With r2SCAN, we obtain for Li4Ba3Si2N6 (C2/m) a magnetic moment of 0.00 μB/atom.
With r2SCAN, we obtain for CsAgPtTe2 (P2/m) a magnetic moment of 0.00 μB/atom.
Calculations on GdBeGa (P-6m2) with r2SCAN yield a magnetic moment of 2.60 μB/atom.
Calculations on In3 Pt4 Rb3 (Cmmm, orthorhombic) with r2SCAN yield a magnetic moment of 0.00 μB/atom.
With r²SCAN+rVV10, we obtain for Cd(OH)Cl·4H2O (P1, triclinic) a magnetic moment of 0.00 μB/atom.
Calculations on La1 Ta3 (Fm-3m, cubic) with r2SCAN yield a magnetic moment of 0.00 μB/atom.
With r²SCAN+rVV10, we obtain for RbCoGe2O6 (Cmcm) a magnetic moment of 0.00 μB/atom.
Calculations on K1 Mn1 N2 (Pnma, orthorhombic) with r2SCAN yield a magnetic moment of 0.00 μB/atom.